When an S atom (bonded to 3 Mo at 2.37 to 2.38 Å; 2.8 Å from the defect's centre; 1.5 Å into the monolayer MoS2 from the interface) at an S vacancy with added 2 F (charge -1; spin moment 1 μB; 0.7 Å into the monolayer MoS2 from the interface) in a stack of a-SiO2-coated MoS2 monolayer is calculated with PBEsol ΔSCF on HSE06+D3(BJ) geometries (remark: atoms' shifts narrowly missed their lab check; one small model of the interface; includes a wider rearrangement of the stack; atoms move off their sites), the initial-state part of the S 2p shift (relative to the mean line inside the monolayer MoS2 without the defect) is -0.33 eV and the final-state (screening) part of the S 2p shift (relative to the mean line inside the monolayer MoS2 without the defect) is 0.01 eV.